GdCa₂O₃ (space group Immm, no. 71) was studied in r2SCAN+rVV10, where its total magnetic moment per atom equals 0.00 Bohr magnetons per atom.